Computed values

[PBEsol] Bi5AlY4 (I4/m): E_f = -0.6 eV/atom